{"compound": "triclinic Cr₃VSe₅S", "space_group": "#1", "method": "MACE-MPA-0 (machine-learned potential)", "volume per atom [Å3/atom]": 20.0}
{"compound": "trigonal B₃As₂Sb", "space_group": "#156", "system": "-0.75% (101̄0) biaxial strain", "method": "LDA", "computed smallest valence-to-conduction band gap at the same k-point [eV]": 1.483}
{"compound": "orthorhombic CuScO₂ (copper scandium oxide)", "space_group": "#33", "system": "using the CuGaO₂ cell parameters", "method": "PBEsol", "⟨dNN⟩ [angstrom]": 1.943, "average distance from the Sc site to its 4 nearest neighbors [angstrom]": 1.981}
{"compound": "cubic Ca₄Po₃Te", "space_group": "#221", "method": "PBEsol", "birefringence (ne − no)": 0.000}
{"compound": "monoclinic ZrLi₂KCsS₄", "space_group": "#3", "method": "PET-OMAD-S (machine-learned potential)", "softest optical mode frequency at q = 0 (negative if unstable) [1/cm]": 30.26}
{"compound": "MoSi2C3", "space_group": "P3m1", "method": "r2SCAN", "enthalpy of formation [eV per atom]": 0.04}
{"compound": "trigonal AlIn₃As₂Sb₂", "space_group": "#156", "method": "MACE-MPA-0+D3(BJ) (machine-learned potential)", "remark": "without LO-TO splitting", "maximum zone-center phonon frequency (no LO-TO splitting) [1/cm]": 318}
{"compound": "orthorhombic Fe₂RuOsSr₂Si₄", "space_group": "#21", "method": "r2SCAN", "remark": "not the ground state", "computed band gap Eg [eV]": 0.00}